formula, space group, theory, result
CaSc3Pd4, R-3m, r²SCAN, mean Bader charge (Ca) 1.32 e; mean Bader charge (Sc) 1.58 e; mean Bader charge (Pd) -1.52 e
Na2HP3O9, P-1, r²SCAN, mean Bader charge (Na) 0.90 e; mean Bader charge (H) 0.69 e; mean Bader charge (P) 3.86 e; mean Bader charge (O) -1.56 e